formula & system & method & remark & result \\
\hline
initially bare rutile TiO2(110), after adsorbing 3.5 HCl per nm² & 1.15 nm² cell & r2SCAN+rVV10 & a rebuilt layer, which a real surface needn't reach; sensitive to the slab's thickness & valence-band maximum (VBM) of the upper half-slab on the absolute vacuum scale -7.93 eV; lowest unoccupied eigenvalue of the upper half of the slab, aligned to the vacuum level -5.59 eV \\
product surface of O-H* + MoCl$_{5}$ → O-MoCl$_{4}$* + HCl on methylated amorphous SiO$_{2}$ (a model for SiOCH with 2.8 Si-CH$_{3}$ and 1.4 OH per square nanometer) & H2 adsorbed, 1.45 nm² slab cell, gas phase at 10 Pa & transition-state theory on rev-vdW-DF2//r2SCAN+rVV10 & not checked against measurements; one patch of a glass that a learned potential made; the reference surface relaxed to a lower form; the slab may have a lower form & log10 of the equilibrium fractional coverage of the molecular (non-dissociated) precursor state at 250 °C, ignoring its reactions -7.1 \\
initially bare wurtzite ZnO(10-10), after replacing 0.7 O per nm² by 2 F each & 1.34 nm² cell & HSE06//r2SCAN+rVV10 & - & valence band maximum of the slab relative to vacuum -6.97 eV; LUMO level of the slab relative to vacuum -4.41 eV \\
gas-phase dissociation MgMe⁻ → Mg + CH3⁻ & - & ωB97M-V//ωB97X-D3(BJ) & not checked against measurements & ΔE$_{diss}$(0 K) 1.74 eV \\